First-principles data

| crystal | space group | theory | result |
|---|---|---|---|
| Ba2Ag5Al3 | Ibam | r2SCAN meta-GGA | 5p-projected electron count per Ba site in the occupied bands 6.0; band center ε_5p − EF of occupied Ba states -13.74 eV; 4d-projected electron count per Ag site in the occupied bands 9.8; band center ε_4d − EF of occupied Ag states -5.18 eV; 3p-projected electron count per Al site in the occupied bands 2.7; band center ε_3p − EF of occupied Al states -2.28 eV |
| SrB2O(OH)6·2H2O | P-1 | r2SCAN+rVV10 | 1s-projected electron count per H site in the occupied bands 0.4; H 1s-band center vs. VBM (occupied states) -6.29 eV; 2p-projected electron count per B site in the occupied bands 1.1; B 2p-band center vs. VBM (occupied states) -5.10 eV; 2p-projected electron count per O site in the occupied bands 5.0; O 2p-band center vs. VBM (occupied states) -2.99 eV |
| Na3La2PaSe6 | C2/m | r2SCAN+rVV10 | 5d-projected electron count per La site in the occupied bands 1.8; 4f-projected electron count per La site in the occupied bands 0.2; band center ε_4f − EF of occupied La states -3.28 eV; 6d-projected electron count per Pa site in the occupied bands 2.3; 5f-projected electron count per Pa site in the occupied bands 1.9; band center ε_5f − EF of occupied Pa states -1.16 eV |
| YRh4Zn3 | P4/mmm, no. 123 | r2SCAN meta-GGA | 4d-projected electron count per Y site in the occupied bands 2.3; band center ε_4d − EF of occupied Y states -2.65 eV; 4d-projected electron count per Rh site in the occupied bands 8.6; band center ε_4d − EF of occupied Rh states -1.94 eV; 3d-projected electron count per Zn site in the occupied bands 10; band center ε_3d − EF of occupied Zn states -6.71 eV |